| crystal | symmetry | method | result |
|---|---|---|---|
| NH4(HF)3F | R3c | r2SCAN+rVV10 | modulus of rigidity (G) 7.7 GPa; Young's modulus (Y) 20.5 GPa; negative ratio of transverse to axial strain 0.34; density ρ 1.66 g/cm^3; bulk modulus of elasticity 19.9 GPa; universal elastic anisotropy index 1.8 |
| Pt5InBi | P4/mmm | DFT (r2SCAN) | density of states at the Fermi level 0.32 per eV per atom |